Simulation summary

Fr3InS3 (C2/m) was studied in r2SCAN+rVV10, where its field gradient Vzz (In) equals 10.9 ×10²¹ V/m², its field gradient's asymmetry (In) equals 0.44, its quadrupole coupling size (In) equals 203 MHz and its highest NQR line (In) equals 33.2 MHz. RbLaPo2 (R-3m) was studied in r2SCAN+rVV10, where its volume equals 42.8 Å³ per atom. Sc6C2OS3 (C2/m) was studied in r2SCAN, where its interband ε2 (0.5 eV) equals 3.9, its interband ε2 (0.75 eV) equals 1.2, its interband ε2 (1 eV) equals 1.7, its interband ε2 (1.25 eV) equals 1.7, its interband ε2 (1.5 eV) equals 2.7 and its interband ε2 (2 eV) equals 1.8. Eu2SnBr6 (R-3m) was studied in r2SCAN+rVV10, where its nearest neighbours (Eu–Br) equals 3.01 Å and its nearest neighbours (Sn–Br) equals 3.01 Å.